crystal & space group & system & method & remark & result & experiment \\
\hline
Zr₂AuAg & #65 & using the Zr₂AuZn cell parameters & r2SCAN+rVV10 & - & electronic density of states near the Fermi level (within about 0.2 eV) 0.878 states/eV per atom; average electron speed at the Fermi level 5.495 10⁵ m/s & - \\
TiPdAu & #107 & -0.5% (110) biaxial strain & GGA-PBEsol & - & electronic density of states near the Fermi level (within about 0.2 eV) 0.508 states/eV per atom; average electron speed at the Fermi level 3.693 10⁵ m/s; strain energy Es 0.948 meV atom⁻¹; average in-plane stress (tensile positive) -2.022 GPa & - \\
Ni₂Zn₂Ge & #164 & - & vdW-DF3-opt2 & - & electronic density of states near the Fermi level (within about 0.2 eV) 0.438 states/eV per atom & - \\
MoPt2 & Immm & -0.5% uniaxial strain along [100] & HSE06 & - & electronic density of states near the Fermi level (within about 0.2 eV) 0.482 states/eV per atom; average electron speed at the Fermi level 6.558 10⁵ m/s; strain energy Es 0.491 meV atom⁻¹; uniaxial stress σ (positive in tension) -2.062 GPa & - \\
CuAl2-type FeGe₂ & - & uniaxially strained by -2.4% along [001] & LDA & - & electronic density of states near the Fermi level (within about 0.2 eV) 0.513 states/eV per atom; spin polarization near the Fermi level -25.87 %; maximum atom-resolved spin moment 1.171 μB; strain energy Es 6.885 meV atom⁻¹; uniaxial stress σ (positive in tension) -7.138 GPa & unstrained FeGe2 (I4/mcm): ordered moment = 1 μB (for Fe, 4.2 K, approximate) \\
TiAgSn & #216 & - & PBEsol+SOC & not the ground state & electronic density of states near the Fermi level (within about 0.2 eV) 1.369 states/eV per atom; maximum atom-resolved spin moment 0.474 μB; maximum absolute m_orb over all atomic sites 0.010 μB & - \\
HfTi₂Te₆ & #162 & -2% (0001) biaxial strain & r2SCAN+rVV10 & - & electronic density of states near the Fermi level (within about 0.2 eV) 0.403 states/eV per atom; average in-plane stress (tensile positive) -1.860 GPa & - \\
Ta₈Ga & #139 & - & r²SCAN & - & electronic density of states near the Fermi level (within about 0.2 eV) 0.875 states/eV per atom & - \\
YMnPb & #194 & - & r2SCAN+rVV10 & - & electronic density of states near the Fermi level (within about 0.2 eV) 0.877 states/eV per atom; spin polarization near the Fermi level -54.73 %; maximum atom-resolved spin moment 4.172 μB & - \\
CrC & Fm-3m & +0.8% biaxial strain in the (110) plane & revTPSS & - & electronic density of states near the Fermi level (within about 0.2 eV) 0.784 states/eV per atom; average electron speed at the Fermi level 2.442 10⁵ m/s; spin polarization near the Fermi level 62.17 %; maximum atom-resolved spin moment 1.839 μB & - \\
Cu₅ZnAl₂ & #65 & using the Ni₅ZnAl₂ cell parameters & rSCAN & - & electronic density of states near the Fermi level (within about 0.2 eV) 0.220 states/eV per atom & - \\
BAl₃N₂P₂ & #156 & - & LDA & - & electronic density of states near the Fermi level (within about 0.2 eV) 0.107 states/eV per atom & - \\